Calculated properties

Task: estimate the r2SCAN on a learned potential's geometries result for an extra O atom in amorphous Ru50Zr50 (mean over cells) (remark: a learned potential made the glass; too high, as those sites weren't relaxed in DFT).
Answer: median ΔE$_{site}$ of the other sites above the global-minimum site 1.98 eV

Task: estimate the r2SCAN on a learned potential's geometries result for an extra H atom in amorphous Ru80P20 (mean over cells) (remark: a learned potential made the glass; too high, as those sites weren't relaxed in DFT).
Answer: median ΔE$_{site}$ of the other sites above the global-minimum site 0.53 eV